Task: estimate the r2SCAN with spin–orbit coupling result for conduction electrons in Ba3Te2O9 in #194.
Answer: absolute Seebeck coefficient S(T = 600 K) at doping level N = 1e+18 cm⁻³ -496 μV/K, absolute Seebeck coefficient S(T = 600 K) at doping level N = 1e+19 cm⁻³ -301 μV/K and absolute Seebeck coefficient S(T = 600 K) at doping level N = 1e+20 cm⁻³ -124 μV/K

Task: estimate the r2SCAN with spin–orbit coupling result for electrons in YWN3 in C2/c.
Answer: absolute Seebeck coefficient S(T = 600 K) at doping level N = 1e+18 cm⁻³ -753 μV/K, absolute Seebeck coefficient S(T = 600 K) at doping level N = 1e+19 cm⁻³ -555 μV/K, absolute Seebeck coefficient S(T = 600 K) at doping level N = 1e+20 cm⁻³ -357 μV/K and absolute Seebeck coefficient S(T = 600 K) at doping level N = 1e+21 cm⁻³ -165 μV/K